[optB88-vdW//r2SCAN+rVV10] amorphous HfO2 with 6.7 OH per nm², reaction Hf(NMe2)4 → HfC8H24N4(H)* (in which the surface's O-H bond parts, with what it took from the surface in brackets; Hf(NMe2)4 = tetrakis(dimethylamido)hafnium) at a full inhibitor layer of 1,2,4-triazole (bound by triazole + OH* → C2H2N3* + H2O; 4.2 per nm²), less one molecule per cell,, 1.19 nm² cell (remark: not checked against measurements; one patch of a glass that a learned potential made; other bonds change too): ΔEr for forming the adsorbed products from the non-interacting reactants = -2.25 eV
[ωB97M-V//r2SCAN+rVV10] amorphous InGaZnO4 with 6.9 OH/nm², reaction O-H* + O-Ta(NMe2)4* → (O)2Ta(NMe2)3* + HNMe2 (later ligand exchange; following O-H* + Ta(NMe2)5 → O-Ta(NMe2)4* + HNMe2; the grafted Ta is bonded to two O of the surface), 1.16 nm² surface cell (remark: not checked against measurements; one patch of a glass that a learned potential made): net reaction energy to the desorbed, separated products = 1.74 eV, ΔE_rxn (adsorbed products, before desorption) = 0.73 eV, energy of desorption of the gaseous product = 1.01 eV
[optB88-vdW//rev-vdW-DF2] BH2* on Cu(111) (remark: the same calculation in rev-vdW-DF2 missed its lab check): formation energy relative to BH3(g) and H2(g) = -0.64 eV
[rev-vdW-DF2 on r2SCAN+rVV10 geometries] amorphous SiO2, reaction Si-O + H2S → Si-SH + H-O of one molecule with one Si-O bond, lowest found in a search over such bonds (remark: barely checked against measurements; a learned potential made the glass; probably about 0.2 eV too low, to judge by coupled cluster on molecules): energy of the activated complex relative to the free gas and the bare glass = 0.95 eV
[r2SCAN with HSE06 band edges + a polaron self-interaction correction] tetragonal TiPbO3 (space group P4mm, no. 99), Y_Pb (remark: less sure for a partly filled d or f shell; the host's gap is unsure; this method missed its lab check): (+1/0) level relative to the valence band maximum = 2.96 eV, (+1/0) level's depth below the conduction band minimum = 0.09 eV
[ωB97M-V/SMD//B3LYP-D4] aqueous cleavage of the Hf-O bond of Hf(OH)3-OZr(OH)3 (a cluster model of doped or mixed HfO2) by HF2⁻, 3 added explicit waters, c(etchant) = 1 mol/L, via initial addition of the new group to the metal (remark: this method missed its lab check; the metal has fewer neighbors than in many solids, so may react far more easily than its film; the metal may hold too few waters; ωB97M-V's barriers on metals are below measured ones; forms with a further bridge, which can be much lower, were left out): gas-phase electronic energy component of the Gibbs free energy of activation at 25 °C = 62.6 kJ/mol, ΔΔG‡_solv (continuum model, 25 °C) = 5.0 kJ/mol, contribution of the zero-point energy change to the free energy of activation at 25 °C = -6.7 kJ/mol, thermal enthalpy component of the free energy barrier at 25 °C = 0.5 kJ/mol, -TΔS term in the Gibbs free energy barrier at 25 °C = -3.2 kJ/mol
[HSE06 on r2SCAN geometries] amorphous In-Ga-Zn oxide (In:Ga:Zn = 1:2:1), Ga atom (bonded to 6 O at 1.92 to 2.33 Å), defect-free, quenched sample 1 (remark: such values missed their lab check; a learned potential made the glass): ⁷¹Ga quadrupolar coupling constant C_Q = 20.6 MHz
[transition-state theory on optB88-vdW//r2SCAN+rVV10] Si(100)-(2×1):H with one H per dimer atom, acetylacetone (enol) adsorbed, 1.18 nm² supercell (remark: not checked against measurements): base-10 logarithm of the rate constant for desorption of the intact molecule in s⁻¹ at 150 °C = 12.1, base-10 logarithm of the rate constant for desorption of the intact molecule in s⁻¹ at 250 °C = 13.0